- amorphous SiO2 surface with 4.1 OH groups per nm², band of the rock of CH3 bonded to N (mixed with the rock of CH3 bonded to C; the lower in wavenumber of 2 such; 3 modes per cell) at the reacting site before the step O-H* + (O)2Hf(NEtMe)2* → (O)3Hf(NEtMe)* + HNEtMe (earlier: Hf(NEtMe)4 binds at O-H and loses NEtMe as HNEtMe, then the grafted group loses NEtMe as HNEtMe to another O-H), 1.5 nm² surface cell: rev-vdW-DF2 (remark: not checked against measurements; one small patch, and a learned potential made the glass) IR intensity per cell with the field normal to the surface 5.5 km/mol
- Ge(111):H with one H on every atop site, band of the rock of CH3 bonded to N (mixed with the antisymmetric N-C stretch of CH3 bonded to N; the 3rd highest in wavenumber of 3 such; 6 modes per cell) at the reacting site after the step Ge-H* + Hf(NMe2)4 → Ge-Hf(NMe2)3* + HNMe2, 1.2 nm² surface cell: r2SCAN+rVV10 (remark: not checked against measurements; the product may have lower forms) IR intensity per cell with the field normal to the surface 0.8 km/mol
- amorphous InGaZnO4 surface with 6.9 OH groups per nm², band of the bend of OH bonded to Ga and In (the lower in wavenumber of 2 such; one mode per cell) at the reacting site after the step O-H* + Si(OEt)4 → O-Si(OEt)3* + EtOH, 1.2 nm² surface cell: PBEsol (remark: not checked against measurements; one small patch, and a learned potential made the glass; the product may have lower forms; less sure, as it couples to atoms that were held; rough, from few k-points) in-plane IR intensity per cell (x + y) 27 km/mol
- Si(110) slab with H atoms on the remaining surface sites, band of the bend of SiH bonded to three Si (4 modes per cell) beside the reacting site before the step SiH2Cl2(g) → SiH2Cl* + Cl* (at two bonded surface atoms (bare Ge and bare Ge)), 1.3 nm² surface cell: r2SCAN+rVV10 (remark: not checked against measurements) IR intensity per cell with the field normal to the surface 1.8 km/mol